| crystal | case | theory | remark | molecular ΔE_ads (negative for binding) [eV] |
|---|---|---|---|---|
| amorphous SiO₂ with 4.1 OH per 100 Å² of surface | MoO2Cl2 adsorbed on a full inhibitor layer of butyltrihydroxysilane (bound by Si(nBu)(OH)3 + H* → SiC4H11O2* + H2O; 2.8 per nm²), A = 1.45 nm² per cell | rev-vdW-DF2//r2SCAN+rVV10 | not checked against measurements; one patch of a glass that a learned potential made; the slab has a lower form | -0.80 |